{"compound": "In2O3 (Ia-3) with Mn on 3.12% of the In sites (9.5×10²⁰ cm⁻³)", "system": "periodic array of neutral dopants, site beside 6 O, at the undoped r2SCAN lattice, site symmetry 2, no spin-orbit coupling", "method": "LAK on r2SCAN geometries", "remark": "not checked against measurements; another form is close in energy, and other methods may prefer it", "share of the conduction band edge on Mn [%]": 0.9, "spin splitting of the conduction band edge (minority minus majority) [eV]": 0.003}